Calculated properties

At the HSE06 ΔSCF on r2SCAN+rVV10 geometries level, a surface O atom (bonded to Si, and to Al of the adsorbate; 0.4 Å below the adsorbate-free surface's top heavy atom; one of 3 alike) beside the adsorbed product of the step O-H* + (O)2AlCl* → (O)3Al* + HCl (earlier: AlCl3 monomer binds at O-H and loses Cl as HCl, then the grafted group loses Cl as HCl to another O-H) on amorphous SiO₂ with 4.1 OH groups/nm² (surface coverage 0.69 nm⁻²) (remark: its lab check passed, but had no case like this; one small patch, and a learned potential made the glass; the surface is metastable, as it has a lower form; the product may have lower forms) shows an O 1s core-electron binding energy (CEBE) from the adsorbate-free substrate's vacuum level on a scale anchored to one measured line of 537.45 eV and an O 1s relative binding energy (substrate line set to zero) of -0.72 eV.